orthorhombic Ni3 Sc3 Zn1(011) surface (Cmcm), no spin by DFT (r2SCAN) -> work function 3.17 eV
telluropalladinite (Pd9Te4), (110)-oriented surface by DFT (r2SCAN) -> work function 4.75 eV
monoclinic Hf2 N3 Y2(201) surface (C2/m) by DFT (r2SCAN) -> work function 3.24 eV
hexagonal Co1 Sb3 Th5(11-20) surface (P63/mcm) by r2SCAN+rVV10 -> work function 3.70 eV
cubic Ag1 Te3(100) surface (Im-3m) by DFT (r2SCAN) -> work function 4.61 eV
cubic Al1 Co1 Fe1 Ti1(110) surface (F-43m), no spin by r2SCAN+rVV10 -> work function 4.62 eV
orthorhombic In2 Pr3 Sn3(111) surface (Cmcm) by DFT (r2SCAN) -> work function 4.02 eV
Y3AlN (Pm-3m), (210) surface by DFT (r2SCAN) -> work function 3.17 eV